First-principles data

Compound & Space group & Method & Result \\
\hline
BaCaLa2Ru & P4/mmm & DFT (r2SCAN) & average Bader charge of Ba 0.47 e; average Bader charge of Ca 1.14 e; average Bader charge of La 0.47 e; average Bader charge of Ru -2.44 e \\
Li2MgRhO4 & P2/m & DFT (r2SCAN) & bandwidth of hyperbolic dispersion 0.24 eV; avg. Im ε$_{inter}$ for λ from 800 to 2500 nm 1.4 \\